DFT results

compound, symmetry, method, remark, "E_mix (ref. Mg3ZnSe3Te and Mg3ZnS3Te, both Pmm2) [meV atom⁻¹]"
Mg3ZnSeS2Te, Pmm2, B1WC, doubtful: it includes the strain energy of another functional's geometry, 9.428